First-principles data

Formula & System & Functional & Remark & Arrhenius activation energy of molecular desorption (250 °C) [eV] & Log10 of the rate constant of molecular desorption in s⁻¹ (150 °C) & Log10 of the rate constant of molecular desorption in s⁻¹ (250 °C) & Log10 of the rate constant of molecular desorption in s⁻¹ (350 °C) & Log10 of the rate constant of molecular desorption in s⁻¹ (450 °C) \\
\hline
model SiOCH: methylated a-SiO$_2$, 2.8 Si-CH$_3$ nm⁻², 1.4 OH nm⁻² & pyrrole adsorbed, slab cell with a surface area of 1.45 nm² & transition-state theory on ωB97M-V//r2SCAN+rVV10 & not checked against measurements; one patch of a glass that a learned potential made; the slab may have a lower form & 0.60 & 9.0 & 10.4 & 11.3 & 11.9 \\